1. CoAgTe4 [P2/m], +1.5% biaxial strain in the (001) plane: rev-vdW-DF2 largest Co–ligand distance in the first coordination shell 2.605 Å, ε⊥ (normal to the (001) plane) -1.005 %
2. Rh5PtB6 [R32], under biaxial strain of -1% in the (0001) plane: DFT-PBEsol V/N 10.1 A^3/atom